First-principles data

r2SCAN gives a Zn atom (bonded to 4 O; to 5 O without the defect; 2.18 Å from the defect) at an O vacancy (charge 0; the missing O was bonded to 2 In and 2 Zn; nearest metals In at 1.5 Å, Zn at 1.8 Å, Zn at 2.2 Å, Ga at 3.0 Å and In at 3.1 Å) in In-Ga-Zn oxide (amorphous, 1:1:4 metal atomic ratio) (remark: not checked against measurements; a learned potential made the glass; with the core hole its sign may differ) an initial-state Zn 1s binding-energy shift (relative to its element's mean in the defect-free film) of 0.73 eV and an initial-state Zn 1s binding-energy shift (relative to the same atom without the defect) of 0.56 eV.
r2SCAN predicts that a Zn atom (bonded to 4 O; 2.52 Å from the defect) at interstitial H (charge +1; as a hydroxyl; nearest metals Ga at 2.4 Å, Zn at 2.5 Å, Ga at 3.0 Å, Ga at 3.1 Å and Ga at 3.2 Å) in amorphous Ga-Zn oxide (Ga:Zn = 5:1) (remark: not checked against measurements; a learned potential made the glass; without the cell's charged background, about 0.2 eV higher per unit of positive charge; with the core hole its sign may differ) has an initial-state Zn 1s binding-energy shift (relative to its element's mean in the defect-free film) of -0.03 eV and an initial-state Zn 1s binding-energy shift (relative to the same atom without the defect) of 0.28 eV.
r2SCAN gives a Zn atom (bonded to 5 O; to 4 O without the defect; 2.50 Å from the defect) at interstitial H (charge -1; as a hydroxyl; nearest metals Zn at 2.5 Å, In at 2.7 Å, In at 2.8 Å, In at 3.0 Å and Zn at 3.1 Å) in In-Ga-Zn oxide (amorphous, 2:1:2 metal atomic ratio) (remark: not checked against measurements; a learned potential made the glass; metals trap two of the electrons, and in HSE06 such forms are almost never as stable as charge +1; includes a lasting rearrangement of the glass; without the cell's charged background, about 0.2 eV higher per unit of positive charge; with the core hole its sign may differ) an initial-state Zn 1s binding-energy shift (relative to its element's mean in the defect-free film) of -0.32 eV and an initial-state Zn 1s binding-energy shift (relative to the same atom without the defect) of -0.68 eV.
r2SCAN gives a Zn atom (bonded to 5 O; to 6 O without the defect; 2.97 Å from the defect) at an O vacancy with one H 2.5 Å away (charge -1; as H on metal; the missing O was bonded to 2 Ga and 2 Zn; the metals nearest to the vacant site are Zn at 1.6 Å, Ga at 2.1 Å, Ga at 2.2 Å, Zn at 2.4 Å and Ga at 3.6 Å) in a-GaZnO (Ga:Zn = 2:1) (remark: not checked against measurements; a learned potential made the glass; metals trap two of the electrons; without the cell's charged background, about 0.2 eV higher per unit of positive charge; with the core hole its sign may differ) an initial-state Zn 1s binding-energy shift (relative to its element's mean in the defect-free film) of 0.15 eV and an initial-state Zn 1s binding-energy shift (relative to the same atom without the defect) of 0.12 eV.
r2SCAN gives a Zn atom (bonded to 4 O; 2.48 Å from the defect) at interstitial H (charge -1; as a hydroxyl; nearest metals Zn at 2.3 Å, Zn at 2.3 Å, Zn at 2.5 Å, Zn at 2.6 Å and Zn at 2.8 Å) in amorphous In-Ga-Zn oxide (In:Ga:Zn = 2:1:3) (remark: not checked against measurements; a learned potential made the glass; metals trap two of the electrons, and in HSE06 such forms are almost never as stable as charge +1; includes a lasting rearrangement of the glass; without the cell's charged background, about 0.2 eV higher per unit of positive charge; with the core hole its sign may differ) an initial-state Zn 1s binding-energy shift (relative to its element's mean in the defect-free film) of -0.22 eV and an initial-state Zn 1s binding-energy shift (relative to the same atom without the defect) of -0.14 eV.
r2SCAN gives a Zn atom (bonded to 4 O; 3.36 Å from the defect) at interstitial H (charge +1; as a hydroxyl; nearest metals Ga at 2.3 Å, Ga at 2.6 Å, In at 2.8 Å, Zn at 2.9 Å and In at 3.0 Å) in non-crystalline InGaZnO4 formed by cooling at 3 kelvin per picosecond (remark: not checked against measurements; a learned potential made the glass; includes a lasting rearrangement of the glass; without the cell's charged background, about 0.2 eV higher per unit of positive charge; with the core hole its sign may differ) an initial-state Zn 1s binding-energy shift (relative to its element's mean in the defect-free film) of -0.01 eV and an initial-state Zn 1s binding-energy shift (relative to the same atom without the defect) of -0.05 eV.
r2SCAN gives a Zn atom (bonded to 3 O and 1 H; to 4 O without the defect; 1.98 Å from the defect) at an O vacancy holding one H (charge +1; as H on metal; the missing O was bonded to 1 In and 3 Zn; nearest metals In at 1.8 Å, Zn at 2.1 Å, Zn at 2.3 Å, Zn at 3.1 Å and Zn at 3.3 Å) in amorphous In-Zn oxide (In:Zn = 1:1) (remark: not checked against measurements; a learned potential made the glass; includes a lasting rearrangement of the glass; without the cell's charged background, about 0.2 eV higher per unit of positive charge; with the core hole its sign may differ) an initial-state Zn 1s binding-energy shift (relative to its element's mean in the defect-free film) of 1.06 eV and an initial-state Zn 1s binding-energy shift (relative to the same atom without the defect) of 1.04 eV.
r2SCAN gives a Zn atom (bonded to 4 O; to 5 O without the defect; 3.13 Å from the defect) at interstitial H (charge +1; as a hydroxyl; nearest metals Ga at 2.4 Å, Zn at 2.6 Å, Zn at 2.6 Å, Ga at 2.8 Å and Zn at 3.1 Å) in In-Ga-Zn oxide (amorphous, 1:3:6 metal atomic ratio) (remark: not checked against measurements; a learned potential made the glass; without the cell's charged background, about 0.2 eV higher per unit of positive charge; with the core hole its sign may differ) an initial-state Zn 1s binding-energy shift (relative to its element's mean in the defect-free film) of 0.32 eV and an initial-state Zn 1s binding-energy shift (relative to the same atom without the defect) of 0.21 eV.
r2SCAN predicts that a Zn atom (bonded to 4 O; 2.29 Å from the defect) at an O vacancy with one H 3.3 Å away (charge -1; as H on metal; the missing O was bonded to 3 In and 1 Zn; the metals nearest to the vacant site are In at 1.7 Å, In at 2.1 Å, In at 2.5 Å, In at 2.7 Å and Zn at 3.7 Å) in amorphous In-Ga-Zn oxide (In:Ga:Zn = 3:1:2) (remark: not checked against measurements; a learned potential made the glass; it may ionize in a larger cell; metals trap two of the electrons, and in HSE06 such forms are almost never as stable as charge +1; without the cell's charged background, about 0.2 eV higher per unit of positive charge; with the core hole its sign may differ) has an initial-state Zn 1s binding-energy shift (relative to its element's mean in the defect-free film) of -0.22 eV and an initial-state Zn 1s binding-energy shift (relative to the same atom without the defect) of -0.25 eV.
r2SCAN predicts that a Zn atom (with a share of the trapped electrons; neighbours O at 2.05, 2.06 and 2.14 Å; nearest metal Zn at 2.42 Å; 3.67 Å from the defect) at interstitial H (charge -1; as a hydroxyl; nearest metals Zn at 2.3 Å, Zn at 2.3 Å, Zn at 2.4 Å, Zn at 2.6 Å and Zn at 2.9 Å) in a-GaZnO (Ga:Zn = 1:5) (remark: not checked against measurements; a learned potential made the glass; it may ionize in a larger cell; metals trap two of the electrons, and in HSE06 such forms are almost never as stable as charge +1; includes a lasting rearrangement of the glass; without the cell's charged background, about 0.2 eV higher per unit of positive charge; with the core hole its sign may differ) has an initial-state Zn 1s binding-energy shift (relative to its element's mean in the defect-free film) of 0.54 eV and an initial-state Zn 1s binding-energy shift (relative to the same atom without the defect) of 0.24 eV.
r2SCAN predicts that a Zn atom (bonded to 3 O; 3.85 Å from the defect) at interstitial H (charge -1; as H on metal; nearest metals Zn at 1.6 Å, In at 1.9 Å, Zn at 2.4 Å, Zn at 3.1 Å and Zn at 3.4 Å) in a-InZnO (In:Zn = 1:3) (remark: not checked against measurements; a learned potential made the glass; usually not the lowest form at this charge; without the cell's charged background, about 0.2 eV higher per unit of positive charge; with the core hole its sign may differ) has an initial-state Zn 1s binding-energy shift (relative to its element's mean in the defect-free film) of 0.97 eV and an initial-state Zn 1s binding-energy shift (relative to the same atom without the defect) of 0.06 eV.
r2SCAN predicts that a Zn atom (neighbours O at 2.03, 2.08, 2.11, 2.12 and 2.14 Å; nearest metal Ga at 2.92 Å) in amorphous In-Ga-Zn oxide (In:Ga:Zn = 2:3:1) (defect-free, quenched sample 7) (remark: not checked against measurements; a learned potential made the glass) has an initial-state Zn 1s binding-energy shift (relative to its element's mean in the defect-free film) of 0.01 eV.
r2SCAN gives a Zn atom (bonded to 5 O; 3.18 Å from the defect) at an O vacancy (charge +2; the missing O was bonded to 2 In and 1 Zn; nearest metals Zn at 2.3 Å, In at 2.5 Å, In at 2.9 Å, Zn at 3.2 Å and In at 3.2 Å) in a-InZnO (In:Zn = 5:1) (remark: not checked against measurements; a learned potential made the glass; without the cell's charged background, about 0.2 eV higher per unit of positive charge; with the core hole its sign may differ) an initial-state Zn 1s binding-energy shift (relative to its element's mean in the defect-free film) of -0.07 eV and an initial-state Zn 1s binding-energy shift (relative to the same atom without the defect) of 0.12 eV.
r2SCAN predicts that a Zn atom (bonded to 5 O; to 4 O without the defect; 2.57 Å from the defect) at interstitial H (charge -1; as a hydroxyl; nearest metals Zn at 2.3 Å, Zn at 2.4 Å, Zn at 2.6 Å, Ga at 2.8 Å and Ga at 3.5 Å) in In-Ga-Zn oxide (amorphous, 1:2:1 metal atomic ratio) (remark: not checked against measurements; a learned potential made the glass; metals trap two of the electrons, and in HSE06 such forms are almost never as stable as charge +1; includes a lasting rearrangement of the glass; without the cell's charged background, about 0.2 eV higher per unit of positive charge; with the core hole its sign may differ) has an initial-state Zn 1s binding-energy shift (relative to its element's mean in the defect-free film) of -0.25 eV and an initial-state Zn 1s binding-energy shift (relative to the same atom without the defect) of 0.12 eV.
r2SCAN predicts that a Zn atom (bonded to 4 O; 3.84 Å from the defect) at interstitial H (charge +1; as a hydroxyl; nearest metals Ga at 2.4 Å, Zn at 2.6 Å, In at 3.0 Å, Ga at 3.1 Å and Zn at 3.3 Å) in In-Ga-Zn oxide (amorphous, 1:3:2 metal atomic ratio) (remark: not checked against measurements; a learned potential made the glass; without the cell's charged background, about 0.2 eV higher per unit of positive charge; with the core hole its sign may differ) has an initial-state Zn 1s binding-energy shift (relative to its element's mean in the defect-free film) of -0.30 eV and an initial-state Zn 1s binding-energy shift (relative to the same atom without the defect) of 0.03 eV.
r2SCAN predicts that a Zn atom (bonded to 4 O; 3.85 Å from the defect) at an O vacancy (charge +2; the missing O was bonded to 4 Zn; nearest metals Zn at 1.7 Å, Zn at 2.4 Å, Zn at 2.7 Å, Zn at 2.9 Å and In at 3.1 Å) in a-InZnO (In:Zn = 1:5) (remark: not checked against measurements; a learned potential made the glass; includes a lasting rearrangement of the glass; without the cell's charged background, about 0.2 eV higher per unit of positive charge; with the core hole its sign may differ) has an initial-state Zn 1s binding-energy shift (relative to its element's mean in the defect-free film) of -0.09 eV and an initial-state Zn 1s binding-energy shift (relative to the same atom without the defect) of 0.20 eV.